Simulation summary

Calculations on an Y-for-Al substitution complexed with an O vacancy (YAl–VO) in α-Al₂O₃ (space group R3̄c, No. 167) (net spin 0 μB at charge +2 and 1 μB at charge +1, in a metastable form at charge +2) with HISS (remark: such values missed their lab check) yield a PL band width W(0 K) for electron capture by the +2 state of 0.75 eV and a photoluminescence linewidth at 0 K for recombination of a valence-band hole with the defect in charge state +1 of 0.76 eV. With r2SCAN on HSE06 geometries, we obtain for an Y-for-Hf substitution (YHf) in polar orthorhombic HfO₂ (space group Pca2₁, No. 29) (charge +1, spin 1, about C1 symmetry, nucleus: O with 2 Hf at 2.02 to 2.12 Å and 1 Y at 2.41 Å, 2.33 Å from the atom with the most spin) (remark: a lower, rearranged state exists; the defect's images may have set the spin's place; the electron may be partly the host's own; in a test radical the isotropic part was over 25% off the all-electron value) a ¹⁷O A_iso of -28.7 MHz and an electron–nuclear dipolar coupling constant T for ¹⁷O (A∥ = A_iso + 2T) of -29.1 MHz. With r2SCAN with semicore states, we obtain for a Ga atom (bonded to 4 O at 1.82 to 1.88 Å) (the lower in coupling of 2 such) in amorphous 1:4:1 indium-gallium-zinc oxide (defect-free, quenched sample 8) (remark: such values missed their lab check; a learned potential made the glass) a ⁷¹Ga C_Q of 12.8 MHz. With dielectric-dependent range-separated hybrid r2SCAN, we obtain for Sb substituting for Se in free-standing monolayer 1T-SnSe₂ (remark: such values missed their lab check) a trap level Et − Ev (1+/1−) of 1.61 eV, a trap depth Ec − Et (1+/1−) of 0.75 eV and a Fermi-level position of the +1/-1 charge-state transition, with the vacuum level as zero of -5.43 eV. With RPBE//r2SCAN+rVV10, we obtain for the etch step *SnBr + HBr(g) → *SnBr-Br + H (on 1 O) (HBr splitting its H-Br bond; once the site has reacted with 1 HBr) on pristine rutile SnO₂(110) (1.29 nm² cell) (remark: not checked against measurements; a higher saddle may lie on the way; other bonds change too; sensitive to the slab's thickness; the product isn't quite the equation's; the saddle covers only a later part of the step; the saddle covers only part of the step) an activation energy of the reverse reaction of 0.28 eV. With HSE06 hybrid DFT, we obtain for nitrogen adatom on free-standing single-layer 1T-ZrS₂ (remark: the same atoms are lower as another defect; such sites, shapes and spins missed their lab check) an elevation of the nitrogen atom above the sheet's outer plane of atoms with charge 0 of 0.83 angstrom, a Bader charge on N (q = 0) of -1.02 e, a N_↑ − N_↓ (q = -1) of 0.0 μ_B, a shortest N–S bond length, charge state -1 of 1.65 angstrom, an elevation of the nitrogen atom above the sheet's outer plane of atoms with charge -1 of 0.73 angstrom and a Bader charge on N (q = -1) of -1.19 e. With HISS, we obtain for an Ag-for-Si substitution (AgSi) in α-quartz SiO₂ (space group P3₂21, No. 154) (net spin 2 μB at charge +1 and 1 μB at charge 0) (remark: the same atoms are lower as another defect; such values missed their lab check) a photon energy of vertical emission on electron capture at charge +1, if radiative of 6.57 eV, an E_opt (vertical), electron photoionization to the conduction band from charge 0 of 8.95 eV and a vertical photoionization energy for hole emission from charge state +1 of 2.40 eV. With HSE06 ΔSCF on r2SCAN geometries, we obtain for a Zn atom (neighbours O at 1.92, 1.97, 1.97 and 2.14 Å; nearest metal Zn at 2.98 Å) in amorphous In-Ga-Zn oxide (In:Ga:Zn = 3:2:1) (defect-free, quenched sample 3) (remark: not checked against measurements; a learned potential made the glass) a Zn 2p binding energy relative to the average for zinc in the defect-free film of -0.10 eV. Calculations on a Ca-for-Zr substitution complexed with an O vacancy (CaZr–VO) in monoclinic ZrO₂ (charge -1, spin 1/2, on the O site with 3 Zr at a mean 2.09 Å, about C1 symmetry, nucleus: Zr with 7 O at 2.06 to 2.27 Å, 3.4 Å from the atom with the most spin) with PBEsol on HSE06 geometries yield a Voronoi spin population of the atom of 0.009 electrons. Calculations on TiCl* + H* → Ti* + HCl* on Ti₅Si₃(0001) (mixed Si/Ti termination) with optB88-vdW//rev-vdW-DF2 (remark: the same calculation in rev-vdW-DF2 missed its lab check; the program warned about an electronic state; the path's real top is probably higher; probably too high; only an estimate, as no saddle converged) yield an E_act vs. separately adsorbed reactants of 3.45 eV. With r2SCAN on HSE06 geometries, we obtain for interstitial Ta (Taᵢ) in 4H-SiC (4H polytype, charge +2, spin 1/2, about Cs symmetry, nucleus: C with 4 Si at 1.86 to 2.06 Å and 1 Ta at 2.19 Å, 2.19 Å from the atom with the most spin, mean of 2 alike) a Voronoi spin population of the atom of 0.061 electrons. Calculations on an O atom (of a hydroxyl; neighbours Ga at 1.96 Å (which has 6 O), In at 2.14 Å (5 O); H at 0.981 Å; 0.98 Å from the defect) at an O vacancy holding two H (charge +2; as one H on metal and a hydroxyl; the missing O was bonded to 2 In and 1 Ga; nearest metals Ga at 1.7 Å, In at 2.3 Å, In at 2.9 Å, In at 3.3 Å and Zn at 3.4 Å) in amorphous 3:1:1 indium-gallium-zinc oxide with LAK on r2SCAN geometries (remark: such values missed their lab check; a learned potential made the glass; includes a lasting rearrangement of the glass) yield a ¹⁷O quadrupolar coupling constant C_Q of 6.15 MHz and an EFG tensor asymmetry of 0.81.